First-principles data

At the PET-OMAD-S (machine-learned potential) level, Nb2V2CN3 (Cm) (-3% uniaxial strain along [001]) shows a V/N of 9.6 Å3/atom.

At the DFT (PBEsol) level, Hf1 Nb3 O8 (Cm) shows a density of 6.095 g/cm^3, an average distance from each atom to its closest neighbor of 1.964 Å, a lattice constant a of 12.10 Å, a unit-cell parameter b of 4.078 Å, a unit-cell parameter c of 6.703 Å and a lattice parameter β (conventional cell) of 105.3 degrees.

At the DFT (PBE) level, Pt2 Zn3 (P6$_{3}$/mmc) (cell parameters taken from Pt$_{2}$Sn$_{3}$) shows a near-Fermi-level density of states (DOS, window half-width ≈ 0.2 eV) of 0.398 states/eV per atom.

According to PBE+D3, Cd2Zn2S3Se (P3m1) (+1.2% uniaxial strain along [1-100]) has an electron effective mass m* of 0.13 m0.